DFT results

formula, symmetry, case, functional, remark, result
CdZn₃Se₃Te, #156, -, PBEsol, -, "lowest zone-center optical phonon frequency (negative if imaginary) 32.49 cm⁻¹; lattice thermal conductivity at room temperature, averaged over x, y and z 6.549 W/(m·K); κL (⊥ c, 300 K) 7.058 W/(m·K); average κL at room temperature (isotopically pure) 6.752 W/(m·K)"
TiMoTe₄, #59, lattice parameters set to ZrMoTe₄ values, SCAN+rVV10, -, N(E) within ~0.4 eV of EF 0.650 states/eV per atom
SrLiAs, #194, -, PET-OMat-S (machine-learned potential), -, E_f -1.02 eV per atom
PbMg₃SeTe₃, #156, lattice parameters set to HgMg₃SeTe₃ values, HSE06, -, "calculated direct gap Eg,dir 2.216 eV"
Hg₂Zn₃STe₄, #160, lattice parameters set to Cd₂Zn₃STe₄ values, LDA, -, calculated band gap 0.00 eV
Mg₂Cd₃S₄Se, #160, (101̄0) plane strained biaxially by +1.5%, PBEsol, -, lowest zone-center optical phonon frequency (negative if imaginary) 26.40 cm⁻¹
ScNiPdIn, #216, -, MACE-MPA-0 (machine-learned potential), -, B0 107 GPa
Ti₃Ta₂Zn, #65, -, PBEsol, "doubtful: the cells may differ in a second way, such as a distortion that only some of them made, so their differences needn't come from the stated change", lowest zone-center optical phonon frequency (negative if imaginary) 42.48 cm⁻¹
Sc2HfNbGe2, P-4m2, -, HSE06, -, atomic volume 19.8 Å^3/atom
RbKAuAs, #11, -, r2SCAN, without LO-TO splitting, top zone-centre optical mode 207 cm⁻¹
NiAs-type ScTe, P63/mmc, "+2% biaxial strain in the (11-20) plane, other dimensions held", MACE-MPA-0 (machine-learned potential), -, E_strain 8.975 meV per atom; average in-plane stress (tensile positive) 2.594 GPa
Ca₂Ga₄SO₇, #160, -, WC, -, hole eff. mass (directional harmonic avg.) 0.812 m_0
MnCo₂In, #225, -, HSE06, doubtful, VRH shear modulus G 53.96 GPa; Young's modulus (Voigt–Reuss–Hill average) 134.5 GPa; C11 124.5 GPa; C12 70.53 GPa; C44 85.57 GPa; Poisson's ratio νH in the Hill approximation 0.247
Pb2S3, R-3m, -, rVV10, without LO-TO splitting, top zone-centre optical mode 215 cm⁻¹
ordered Si₀.₅Ge₀.₁₂₅Sn₀.₃₇₅, #25, (010) plane strained biaxially by -0.8%, rVV10, -, N(E) within ~0.2 eV of EF 0.043 states/eV per atom; E_strain 1.324 meV per atom; average in-plane stress (tensile positive) -0.999 GPa
CaInVF₆, #149, uniaxially strained by -1.5% along [0001], HSE06, without LO-TO splitting, top zone-centre optical mode 505 cm⁻¹